{"formula": "barium iodate", "sg": "C2/c", "xc": "r2SCAN+rVV10", "volume per atom [Å³ per atom]": 17.9}
{"formula": "Be2B3C2N7", "sg": "P1", "xc": "rev-vdW-DF2", "volume per atom [Å³ per atom]": 9.0}